Compound, Symmetry, System, Method, Remark, Result
rhombohedral Cu3 Li1 Na2 Si6, "R32, rhombohedral", -, HSE06, -, calculated E_g 0.00 eV
Pt2Au3, R-3m, at 8 GPa, r²SCAN, -, cell volume per atom 16.0 A^3/atom
orthorhombic C2 W2 Zr1, "Immm, orthorhombic", -, PET-MAD-S 1.6 (machine-learned potential), without LO-TO splitting, top zone-centre optical mode 685 cm-1
rhombohedral ordered In0.5Ga0.5Bi, "R3m, rhombohedral", cell parameters taken from InGaSb2, r²SCAN, -, avg. NN distance r_NN 2.725 Å; average distance from the Bi site to its 4 nearest neighbors 2.753 Å
cubic B1 Mg2 Pd6, "Fm-3m, cubic", -, HSE06, doubtful: it includes the strain energy of another functional's geometry, formation enthalpy -0.75 eV per atom
C2H6Cl5SeTa, Cmc21, -, r2SCAN+D3(BJ), -, m_h* (harmonic average over directions) 4.212 m₀
trigonal Ga6 S3 Se2 Te1, "P3m1, trigonal", -, HSE06+D3, -, calculated E_g (direct) 0.931 eV; median optical transition energy 6.053 eV
orthorhombic Co1 Ge1 Mo1, "Pnma, orthorhombic", pressurized to 2 GPa, optB88-vdW, -, DOS within ~0.4 eV of E_F 0.899 states/eV per atom
hexagonal In2 Lu1, "P6/mmm, hexagonal", -, GAM, -, formation enthalpy -0.22 eV per atom
monoclinic Cu2 Ge1 Hg1 Se2 Te2, "C2, monoclinic", -, MACE-MPA-0 (machine-learned potential), -, Hill shear modulus 17.09 GPa; isotropic Young's modulus in the Voigt–Reuss–Hill (VRH) scheme 45.50 GPa; Poisson's ratio (Voigt–Reuss–Hill average) 0.332; polycrystalline P-wave velocity 3.290 km/s; transverse elastic wave velocity in the polycrystal 1.652 km/s; Debye temperature from elastic constants 183.9 K
monoclinic Ag1 Co3 Cu4, "P2/m, monoclinic", -, mBEEF, doubtful: it includes the strain energy of another functional's geometry, formation enthalpy 0.16 eV per atom
TaW2Ti4Cu2, C2/m, on the lattice of TaW2Ti4Mo2, r²SCAN, -, avg. NN distance r_NN 2.670 Å; average distance from the Cu site to its 14 nearest neighbors 2.957 Å